DFT results

With r2SCAN+rVV10, we obtain for a film of ZrTe<sub>2</sub>(0001) on AlN(10-10) (remark: this method failed a lab check: work of separation) a separation work of 0.500 J/m2. Calculations on a film of Ba<sub>2</sub>Nb<sub>5</sub>O<sub>9</sub>(001) on InAs(110) with r2SCAN+rVV10 (remark: this method failed a lab check: work of separation) yield a separation work of 0.791 J/m2. Calculations on a film of Au(100) on BiOBr(001) with r2SCAN+rVV10 (remark: this method failed a lab check: work of separation) yield a separation work of 0.422 J/m2. With r2SCAN+rVV10, we obtain for a film of LaCuO<sub>3</sub>(11-20) on Zr<sub>5</sub>Si<sub>3</sub>(10-10), lattice match 2 a separation work of 6.34 J/m2, a minimum atom–atom distance between film and substrate of 2.05 angstrom and a ΔΦ (film relative to the substrate) of 2.21 eV.